Simulation summary

Q: What does DFT (r2SCAN) give for Np2N (P-3m1)?
A: The worst-axis ρ0λ is 16.3 ×10⁻¹⁶ Ω m².